{"formula": "polar orthorhombic (Pca21) ZrO2 with Al on 6.25% of the cation sites and compensating vacancies on 1.56% of the O sites", "case": "clamped to the polar phase's (111) plane at +1% biaxial strain, in its own lowest orientation, one quasi-random Zr30Al2O63 cell", "xc": "r2SCAN+rVV10", "remark": "not checked against measurements", "smallest pseudocubic lattice constant [angstrom]": 5.057, "intermediate axis length of the pseudocubic unit cell [angstrom]": 5.074, "longest pseudocubic lattice parameter [angstrom]": 5.287}
{"formula": "polar Pca2₁ phase of Hf₀.₅Zr₀.₅O₂ with 3.12 cat.% Mg and compensating vacancies on 1.56% of O sites", "case": "in-plane lattice fixed to the polar phase's (111) plane at 0% biaxial strain, most stable orientation of this phase, one Zr₁₆Hf₁₅MgO₆₃ special quasirandom structure", "xc": "r2SCAN+rVV10", "remark": "not checked against measurements", "smallest pseudocubic lattice constant [angstrom]": 5.046, "intermediate axis length of the pseudocubic unit cell [angstrom]": 5.072, "longest pseudocubic lattice parameter [angstrom]": 5.242}
{"formula": "Mn-doped tetragonal (P42/nmc) HfO₂ with Mn on 3.12% of cation sites and compensating vacancies on 1.56% of O sites", "case": "zero external stress, random alloy modelled by one Hf₃₁MnO₆₃ SQS", "xc": "LDA", "remark": "not checked against measurements", "smallest pseudocubic lattice constant [angstrom]": 5.006, "intermediate axis length of the pseudocubic unit cell [angstrom]": 5.006, "longest pseudocubic lattice parameter [angstrom]": 5.093}
{"formula": "Cd-doped tetragonal (P42/nmc) HfO₂ with Cd on 9.38% of cation sites and compensating vacancies on 4.69% of O sites", "case": "zero external stress, random alloy modelled by one Hf₂₉Cd₃O₆₁ SQS", "xc": "PBEsol", "remark": "not checked against measurements; the tetragonal cell is distorted, and is tetragonal only on average", "smallest pseudocubic lattice constant [angstrom]": 5.085, "intermediate axis length of the pseudocubic unit cell [angstrom]": 5.087, "longest pseudocubic lattice parameter [angstrom]": 5.128}
{"formula": "tetragonal (P42/nmc) ZrO2 with In on 6.25% of the cation sites and compensating vacancies on 1.56% of the O sites", "case": "clamped to the polar phase's (111) plane at -2% biaxial strain, in its own lowest orientation, one quasi-random Zr30In2O63 cell", "xc": "r2SCAN", "remark": "not checked against measurements; the tetragonal cell is distorted, and is tetragonal only on average", "smallest pseudocubic lattice constant [angstrom]": 5.097, "intermediate axis length of the pseudocubic unit cell [angstrom]": 5.103, "longest pseudocubic lattice parameter [angstrom]": 5.243}
{"formula": "(Al, Ta):Hf₀.₅Zr₀.₅O₂, antipolar orthorhombic Pbca, Al/(all cations) = 3.12%, Ta/(all cations) = 3.12%", "case": "zero external stress, random alloy modelled by one Hf₁₅Zr₁₅AlTaO₆₄ SQS", "xc": "LDA", "remark": "not checked against measurements", "smallest pseudocubic lattice constant [angstrom]": 4.955, "intermediate axis length of the pseudocubic unit cell [angstrom]": 5.003, "longest pseudocubic lattice parameter [angstrom]": 5.175}
{"formula": "vacancy-compensated Al-doped Hf₀.₅Zr₀.₅O₂ (monoclinic, P21/c) with 12.5% Al on cation sites and 3.12% vacancies on O sites", "case": "in-plane lattice fixed to the polar phase's (001) plane at -2% biaxial strain, most stable orientation of this phase, one Hf₁₄Zr₁₄Al₄O₆₂ special quasirandom structure", "xc": "r2SCAN+rVV10", "remark": "not checked against measurements", "smallest pseudocubic lattice constant [angstrom]": 4.897, "intermediate axis length of the pseudocubic unit cell [angstrom]": 5.124, "longest pseudocubic lattice parameter [angstrom]": 5.290}
{"formula": "non-polar orthorhombic HfO₂ (space group Pbcn) co-doped with 6.25 cat.% Y and 6.25 cat.% Ta", "case": "zero external stress, random alloy modelled by one Hf₂₈Y₂Ta₂O₆₄ SQS", "xc": "r2SCAN", "remark": "not checked against measurements", "smallest pseudocubic lattice constant [angstrom]": 4.919, "intermediate axis length of the pseudocubic unit cell [angstrom]": 5.230, "longest pseudocubic lattice parameter [angstrom]": 5.748}
{"formula": "vacancy-compensated Ga-doped Hf₀.₅Zr₀.₅O₂ (monoclinic, P21/c) with 6.25% Ga on cation sites and 1.56% vacancies on O sites", "case": "zero external stress, random alloy modelled by one Hf₁₅Zr₁₅Ga₂O₆₃ SQS", "xc": "PBEsol", "remark": "not checked against measurements", "smallest pseudocubic lattice constant [angstrom]": 5.114, "intermediate axis length of the pseudocubic unit cell [angstrom]": 5.162, "longest pseudocubic lattice parameter [angstrom]": 5.290}
{"formula": "vacancy-compensated Sr-doped Hf₀.₅Zr₀.₅O₂ (monoclinic, P21/c) with 6.25% Sr on cation sites and 3.12% vacancies on O sites", "case": "zero external stress, random alloy modelled by one Hf₁₅Zr₁₅Sr₂O₆₂ SQS", "xc": "PBEsol", "remark": "not checked against measurements", "smallest pseudocubic lattice constant [angstrom]": 5.120, "intermediate axis length of the pseudocubic unit cell [angstrom]": 5.231, "longest pseudocubic lattice parameter [angstrom]": 5.298}
{"formula": "Ga-doped tetragonal (P42/nmc) Hf₀.₅Zr₀.₅O₂ with Ga on 12.5% of cation sites and compensating vacancies on 3.12% of O sites", "case": "in-plane lattice fixed to the polar phase's (001) plane at +2% biaxial strain, most stable orientation of this phase, one Hf₁₄Zr₁₄Ga₄O₆₂ special quasirandom structure", "xc": "r2SCAN+rVV10", "remark": "not checked against measurements; the tetragonal cell is distorted, and is tetragonal only on average", "smallest pseudocubic lattice constant [angstrom]": 5.009, "intermediate axis length of the pseudocubic unit cell [angstrom]": 5.115, "longest pseudocubic lattice parameter [angstrom]": 5.356}
{"formula": "Sc-doped tetragonal (P42/nmc) HfO₂ with Sc on 6.25% of cation sites and compensating vacancies on 1.56% of O sites", "case": "in-plane lattice fixed to the polar phase's (001) plane at -3% biaxial strain, most stable orientation of this phase, one Hf₃₀Sc₂O₆₃ special quasirandom structure", "xc": "r2SCAN+rVV10", "remark": "not checked against measurements", "smallest pseudocubic lattice constant [angstrom]": 4.868, "intermediate axis length of the pseudocubic unit cell [angstrom]": 5.067, "longest pseudocubic lattice parameter [angstrom]": 5.199}
{"formula": "ZrO₂ with the monoclinic P21/c structure and 6.25% cationic substitution by Ce", "case": "in-plane lattice fixed to the polar phase's (111) plane at +2% biaxial strain, most stable orientation of this phase, one Zr₃₀Ce₂O₆₄ special quasirandom structure", "xc": "PBEsol", "remark": "not checked against measurements", "smallest pseudocubic lattice constant [angstrom]": 4.988, "intermediate axis length of the pseudocubic unit cell [angstrom]": 5.139, "longest pseudocubic lattice parameter [angstrom]": 5.355}
{"formula": "Hf₀.₅Zr₀.₅O₂ with the monoclinic P21/c structure and 6.25% cationic substitution by Sn", "case": "zero external stress, random alloy modelled by one Hf₁₅Zr₁₅Sn₂O₆₄ SQS", "xc": "PBEsol", "remark": "not checked against measurements", "smallest pseudocubic lattice constant [angstrom]": 5.113, "intermediate axis length of the pseudocubic unit cell [angstrom]": 5.188, "longest pseudocubic lattice parameter [angstrom]": 5.291}
{"formula": "monoclinic HfO₂ (P21/c) containing W substituents at 12.5% of cation sites, with charge neutrality kept by cation vacancies at 6.25% of cation sites", "case": "zero external stress, random alloy modelled by one Hf₂₆W₄O₆₄ SQS", "xc": "PBEsol", "remark": "not checked against measurements", "smallest pseudocubic lattice constant [angstrom]": 5.092, "intermediate axis length of the pseudocubic unit cell [angstrom]": 5.145, "longest pseudocubic lattice parameter [angstrom]": 5.274}
{"formula": "(Al, Nb):Hf₀.₅Zr₀.₅O₂, antipolar orthorhombic Pbca, Al/(all cations) = 12.5%, Nb/(all cations) = 12.5%", "case": "zero external stress, random alloy modelled by one Hf₁₂Zr₁₂Al₄Nb₄O₆₄ SQS", "xc": "r2SCAN", "remark": "not checked against measurements", "smallest pseudocubic lattice constant [angstrom]": 4.960, "intermediate axis length of the pseudocubic unit cell [angstrom]": 5.037, "longest pseudocubic lattice parameter [angstrom]": 5.185}
{"formula": "antipolar Pbca phase of ZrO₂ with Co substituted on 6.25% of the cation sites and 3.12% of the O sites vacant for charge compensation", "case": "zero external stress, random alloy modelled by one Zr₃₀Co₂O₆₂ SQS", "xc": "r2SCAN", "remark": "not checked against measurements", "smallest pseudocubic lattice constant [angstrom]": 5.036, "intermediate axis length of the pseudocubic unit cell [angstrom]": 5.116, "longest pseudocubic lattice parameter [angstrom]": 5.255}
{"formula": "monoclinic (P21/c) ZrO2 with Al on 9.38% of the cation sites and V on 9.38% of the cation sites", "case": "stress-free, one quasi-random Zr26Al3V3O64 cell", "xc": "HSE06", "remark": "not checked against measurements", "smallest pseudocubic lattice constant [angstrom]": 5.076, "intermediate axis length of the pseudocubic unit cell [angstrom]": 5.096, "longest pseudocubic lattice parameter [angstrom]": 5.361}
{"formula": "P21/c ZrO₂ with 3.12% of the cations replaced by Sr and 3.12% by Mo", "case": "zero external stress, random alloy modelled by one Zr₃₀SrMoO₆₄ SQS", "xc": "r2SCAN+rVV10", "remark": "not checked against measurements", "smallest pseudocubic lattice constant [angstrom]": 5.136, "intermediate axis length of the pseudocubic unit cell [angstrom]": 5.245, "longest pseudocubic lattice parameter [angstrom]": 5.280}
{"formula": "vacancy-compensated Mn-doped HfO₂ (monoclinic, P21/c) with 9.38% Mn on cation sites and 4.69% vacancies on O sites", "case": "zero external stress, random alloy modelled by one Hf₂₉Mn₃O₆₁ SQS", "xc": "r2SCAN", "remark": "not checked against measurements", "smallest pseudocubic lattice constant [angstrom]": 5.133, "intermediate axis length of the pseudocubic unit cell [angstrom]": 5.143, "longest pseudocubic lattice parameter [angstrom]": 5.301}
{"formula": "antipolar HfO₂, orthorhombic, SG 61 (Pbca)", "case": "lattice-matched to the polar phase's (001) plane under +3% biaxial strain, in its own preferred orientation by energy", "xc": "PBEsol", "remark": "not checked against measurements", "smallest pseudocubic lattice constant [angstrom]": 4.872, "intermediate axis length of the pseudocubic unit cell [angstrom]": 5.168, "longest pseudocubic lattice parameter [angstrom]": 5.385}
{"formula": "ZrO₂, tetragonal, S.G. P42/nmc, 6.25% of cation sites occupied by Ge", "case": "in-plane lattice fixed to the polar phase's (001) plane at +3% biaxial strain, most stable orientation of this phase, one Zr₃₀Ge₂O₆₄ special quasirandom structure", "xc": "r2SCAN", "remark": "not checked against measurements; the tetragonal cell is distorted, and is tetragonal only on average", "smallest pseudocubic lattice constant [angstrom]": 5.087, "intermediate axis length of the pseudocubic unit cell [angstrom]": 5.205, "longest pseudocubic lattice parameter [angstrom]": 5.478}
{"formula": "antipolar Pbca phase of Hf₀.₅Zr₀.₅O₂ with Ca substituted on 3.12% of the cation sites and 1.56% of the O sites vacant for charge compensation", "case": "in-plane lattice fixed to the polar phase's (111) plane at -3% biaxial strain, most stable orientation of this phase, one Zr₁₆Hf₁₅CaO₆₃ special quasirandom structure", "xc": "PBEsol", "remark": "not checked against measurements", "smallest pseudocubic lattice constant [angstrom]": 4.966, "intermediate axis length of the pseudocubic unit cell [angstrom]": 5.035, "longest pseudocubic lattice parameter [angstrom]": 5.181}
{"formula": "m-Hf₀.₅Zr₀.₅O₂ (space group P21/c) with substitutional Al at 6.25% and Sc at 6.25% of cation sites plus charge-compensating vacancies at 3.12% of O sites", "case": "zero external stress, random alloy modelled by one Hf₁₄Zr₁₄Al₂Sc₂O₆₂ SQS", "xc": "LDA", "remark": "not checked against measurements", "smallest pseudocubic lattice constant [angstrom]": 5.039, "intermediate axis length of the pseudocubic unit cell [angstrom]": 5.125, "longest pseudocubic lattice parameter [angstrom]": 5.204}
{"formula": "antipolar Pbca phase of HfO₂ with In substituted on 12.5% of the cation sites and 3.12% of the O sites vacant for charge compensation", "case": "zero external stress, random alloy modelled by one Hf₂₈In₄O₆₂ SQS", "xc": "r2SCAN+rVV10", "remark": "not checked against measurements", "smallest pseudocubic lattice constant [angstrom]": 5.033, "intermediate axis length of the pseudocubic unit cell [angstrom]": 5.047, "longest pseudocubic lattice parameter [angstrom]": 5.229}
{"formula": "antipolar orthorhombic (Pbca) ZrO2 with C on 3.12% of the cation sites", "case": "stress-free, one quasi-random Zr31CO64 cell", "xc": "r2SCAN+rVV10", "remark": "not checked against measurements", "smallest pseudocubic lattice constant [angstrom]": 5.042, "intermediate axis length of the pseudocubic unit cell [angstrom]": 5.089, "longest pseudocubic lattice parameter [angstrom]": 5.257}
{"formula": "tetragonal (P42/nmc) HfO2 with Ta on 12.5% of the cation sites and N on 6.25% of the anion sites", "case": "stress-free, one quasi-random Hf28Ta4O60N4 cell", "xc": "r2SCAN", "remark": "not checked against measurements; the tetragonal cell is distorted, and is tetragonal only on average", "smallest pseudocubic lattice constant [angstrom]": 5.069, "intermediate axis length of the pseudocubic unit cell [angstrom]": 5.071, "longest pseudocubic lattice parameter [angstrom]": 5.230}
{"formula": "Ti-doped orthorhombic Pbcn HfO₂ with 12.5% of cation sites doped", "case": "zero external stress, random alloy modelled by one Hf₂₈Ti₄O₆₄ SQS", "xc": "r2SCAN", "remark": "not checked against measurements", "smallest pseudocubic lattice constant [angstrom]": 4.865, "intermediate axis length of the pseudocubic unit cell [angstrom]": 5.178, "longest pseudocubic lattice parameter [angstrom]": 5.706}
{"formula": "tetragonal (P42/nmc) ZrO2 with Gd on 6.25% of the cation sites and compensating vacancies on 1.56% of the O sites", "case": "stress-free, one quasi-random Zr30Gd2O63 cell", "xc": "PBEsol", "remark": "not checked against measurements", "smallest pseudocubic lattice constant [angstrom]": 5.088, "intermediate axis length of the pseudocubic unit cell [angstrom]": 5.098, "longest pseudocubic lattice parameter [angstrom]": 5.163}
{"formula": "P21/c-ZrO₂", "case": "lattice-matched to the polar phase's (001) plane under 0% biaxial strain, in its own preferred orientation by energy", "xc": "PBEsol", "remark": "not checked against measurements", "smallest pseudocubic lattice constant [angstrom]": 5.051, "intermediate axis length of the pseudocubic unit cell [angstrom]": 5.257, "longest pseudocubic lattice parameter [angstrom]": 5.283}
{"formula": "monoclinic (P21/c) Hf0.5Zr0.5O2 with Si on 6.25% of the cation sites", "case": "clamped to the polar phase's (111) plane at -2% biaxial strain, in its own lowest orientation, one quasi-random Hf15Zr15Si2O64 cell", "xc": "r2SCAN+rVV10", "remark": "not checked against measurements; the monoclinic phase is strongly distorted", "smallest pseudocubic lattice constant [angstrom]": 5.015, "intermediate axis length of the pseudocubic unit cell [angstrom]": 5.144, "longest pseudocubic lattice parameter [angstrom]": 5.358}
{"formula": "antipolar Pbca phase of ZrO₂ with In substituted on 6.25% of the cation sites and 1.56% of the O sites vacant for charge compensation", "case": "zero external stress, random alloy modelled by one Zr₃₀In₂O₆₃ SQS", "xc": "LDA", "remark": "not checked against measurements", "smallest pseudocubic lattice constant [angstrom]": 4.994, "intermediate axis length of the pseudocubic unit cell [angstrom]": 5.051, "longest pseudocubic lattice parameter [angstrom]": 5.211}